We ran r2SCAN meta-GGA on NiPtRu2 (P-6m2) and found that its heat of formation is 0.2 eV atom⁻¹.
We ran LAK on CN2Ta3 (P-6m2) (remark: doubtful: it includes the strain energy of another functional's geometry) and found that its heat of formation is -0.7 eV atom⁻¹.